{"formula": "Ca2AuGa", "sg": "P21/m", "xc": "r2SCAN", "Drude plasma energy ħΩ_p [eV]": 3.82, "rms Fermi velocity ⟨v_F²⟩^(1/2) [×10⁵ m/s]": 4.51, "electrical resistivity times electron MFP [×10⁻¹⁶ Ω m²]": 17.2, "lowest Drude plasma frequency [eV]": 2.31, "ħω_p (max) [eV]": 5.60, "resistivity–mean free path product along the best axis [×10⁻¹⁶ Ω m²]": 8.78}